Computed values

r2SCAN and r2SCAN+rVV10 run on Ca[B(OH)4]2·2H2O in P2/c finished: maximum polar-mode LO frequency ωLO = 3601 cm⁻¹